DFT results

| compound | system | method | remark | result |
|---|---|---|---|---|
| gas-phase ion-pair formation e⁻ + PH2(OtBu) → PH2⁻ + OtBu⁺ (rearranged) + e⁻ | - | r2SCAN-D4//ωB97X-D3(BJ) | not checked against measurements | reaction threshold energy from thermochemistry at 0 K 7.87 eV |
| gas-phase dissociative ionization e⁻ + SnMeEt → SnMe + C2H5⁺ + 2 e⁻ | - | CCSD(T)//ωB97X-D3(BJ) | not checked against measurements | reaction threshold energy from thermochemistry at 0 K 10.29 eV |
| underdense amorphous InGaZnO4 of density 4.75 g/cm³ | Zn atom (with a share of the trapped electrons; neighbours O at 1.87 and 1.95 Å; nearest metal Ga at 2.51 Å; 1.34 Å from the defect) at an O vacancy (charge 0; the missing O was bonded to 2 Ga and 1 Zn; nearest metals Zn at 1.3 Å, Ga at 1.6 Å, Ga at 1.7 Å, Ga at 3.5 Å and In at 3.8 Å) | DFT (r2SCAN) | a learned potential made the glass | gain ΔN_s in sphere-integrated s-state occupation, referenced to the same atom in the defect-free system 0.06 |
| bare NiSi(010), in the setting Pnma, whose b is the shortest axis | surface Si atom (bonded to 4 Ni, and to O and Ru of the adsorbate; 0.2 Å above the adsorbate-free surface's top heavy atom) beside reacted RuO4 (split into O3Ru (on Ni and Si) and O (on Si)), coverage 0.89 per nm² | r2SCAN on r2SCAN+rVV10 geometries | the thin slab distorts; the surface is metastable, as it has a lower form; other products may be lower | ground-state QTAIM charge of Si 1.43 e; Bader atomic charge q(Si) in the core-hole final state, hole charge counted 0.80 e |